An ordered monolayer of the phosphonic acid C18H39O3P (R-PO(OH)2 → RPO3H* + ½ H2, R = octadecyl) on clean Ir(111) (grafting density 5.24 molecules/nm², 1 per simulation cell) was studied in optB88-vdW on rev-vdW-DF2 geometries (remark: not checked against measurements; noisy by about 0.05 eV), where its Φ_bare equals 5.77 eV. An ordered monolayer of the thiol C11H22S (R-SH → RS* + ½ H2, R = undec-10-enyl) on clean Ag(111) (grafting density 3.97 molecules/nm², 2 per simulation cell) was studied in optB88-vdW on rev-vdW-DF2 geometries (remark: not checked against measurements; noisy by about 0.05 eV), where its Φ_bare equals 4.81 eV. An ordered monolayer of the sulfonic acid C18H38O3S (R-SO3H → RSO3* + ½ H2, R = octadecyl) on bare Al(111) (3.63 molecules per nm², 1 per cell) was studied in rev-vdW-DF2 (remark: not checked against measurements), where its Φ_bare equals 4.27 eV. An ordered monolayer of the phosphonic acid C11H26NO3P (R-PO(OH)2 → RPO3H* + ½ H2, R = 11-aminoundecyl) on clean Pt(111) (grafting density 5 molecules/nm², 1 per simulation cell) was studied in rev-vdW-DF2 (remark: not checked against measurements), where its Φ_bare equals 5.98 eV. An ordered monolayer of the phosphonic acid C11H23O3P (R-PO(OH)2 → RPO3H* + ½ H2, R = undec-10-enyl) on clean Rh(111) (grafting density 4.6 molecules/nm², 2 per simulation cell) was studied in optB88-vdW on rev-vdW-DF2 geometries (remark: not checked against measurements; noisy by about 0.05 eV), where its Φ_bare equals 5.47 eV. An ordered monolayer of the carboxylic acid C12H24O3 (R-COOH → RCOO* + ½ H2, R = 11-hydroxyundecyl) on bare NiAl(110) (3.46 molecules per nm², 2 per cell) was studied in optB88-vdW on rev-vdW-DF2 geometries (remark: not checked against measurements; noisy by about 0.05 eV), where its Φ_bare equals 4.88 eV. Within BEEF-vdW on rev-vdW-DF2 geometries, an ordered monolayer of the amine C6H7N (R-NH2 → RNH2*, R = phenyl) on pristine RuAl(110) (grafting density 3.19 molecules/nm², 2 per simulation cell) (remark: not checked against measurements; r2SCAN+rVV10's magnetism here may be an artefact) is found to have a Φ_bare of 4.91 eV. An ordered monolayer of the phosphonic acid C7H9O3P (R-PO(OH)2 → RPO3H* + ½ H2, R = benzyl) on clean Co(0001) (grafting density 3.17 molecules/nm², 1 per simulation cell) was studied in optB88-vdW on rev-vdW-DF2 geometries (remark: not checked against measurements; noisy by about 0.05 eV), where its Φ_bare equals 5.23 eV. An ordered monolayer of the phosphonic acid C12H27O3P (R-PO(OH)2 → RPO3H* + ½ H2, R = dodecyl) on clean Cu(110) (grafting density 3.19 molecules/nm², 2 per simulation cell) was studied in BEEF-vdW on rev-vdW-DF2 geometries (remark: not checked against measurements), where its Φ_bare equals 4.66 eV. An ordered monolayer of the amine C4H11N (R-NH2 → RNH2*, R = butyl) on clean θ-TaN(0001) slab terminated in Ta (grafting density 5.38 molecules/nm², 2 per simulation cell) was studied in rev-vdW-DF2 (remark: not checked against measurements), where its Φ_bare equals 5.28 eV. An ordered monolayer of the phosphonic acid C12H11O3P (R-PO(OH)2 → RPO3H* + ½ H2, R = biphenyl-4-yl) on clean Au(111) (grafting density 3.43 molecules/nm², 1 per simulation cell) was studied in optB88-vdW on rev-vdW-DF2 geometries (remark: not checked against measurements; noisy by about 0.05 eV; without the herringbone reconstruction), where its Φ_bare equals 5.47 eV. Within optB88-vdW on rev-vdW-DF2 geometries, an ordered monolayer of the carboxylic acid C5H10O2 (R-COOH → RCOO* + ½ H2, R = butyl) on uncoated beta-Mo₂N(001) (grafting density 5.54 molecules/nm², 1 per simulation cell) (remark: not checked against measurements; r2SCAN+rVV10's magnetism here may be an artefact; noisy by about 0.05 eV) is found to have a Φ_bare of 4.15 eV. Within optB88-vdW on rev-vdW-DF2 geometries, an ordered monolayer of the alcohol C8H18O (R-OH → RO* + ½ H2, R = octyl) on clean Mo(110) (grafting density 4.09 molecules/nm², 2 per simulation cell) (remark: not checked against measurements; noisy by about 0.05 eV) is found to have a Φ_bare of 4.85 eV.